First-principles data

| Crystal | Space group | Case | Method | Remark | Calculated lowest direct bandgap [eV] | observed |
|---|---|---|---|---|---|---|
| zinc-blende CdO | - | - | B3LYP | - | 1.162 | CdO (Fm-3m): smallest direct gap 2.3 eV (approximate) |
| Al3P2As | P3m1 | - | SCAN | - | 2.900 | - |
| CdAs2O6 | P-31m | - | HSE06@PBE | - | 4.285 | - |
| B3P2As | I-4m2 | -1% uniaxial strain along [100] | HSE06@PBE | - | 1.812 | - |
| δ-MgB2H8 | - | +1% biaxial strain in the (100) plane, other dimensions held | LDA | - | 5.300 | - |
| TaSbS5 | Pm | - | HSE06@PBE | - | 1.313 | - |
| Al8Te2Se3S3 | Cm | -2.25% biaxial strain in the (100) plane | rev-vdW-DF2 | - | 0.869 | - |
| HfZr2TiO8 | R-3m | - | PBEsol | - | 2.058 | - |
| SrPbTi2O6 | Pmm2 | at 16 GPa | optB88-vdW | doubtful | 2.192 | - |
| hexagonal K3Sb | - | +2% biaxial strain in the (0001) plane, other dimensions held | mBJ | - | 1.620 | K3Sb (hexagonal, Na3As type, P63/mmc): band gap 1.1 eV (n-type) |
| WMoO6 | Pmm2 | - | HSE06@PBE | - | 2.217 | - |
| Y2CH2 | I-4m2 | - | PBEsol | - | 1.286 | - |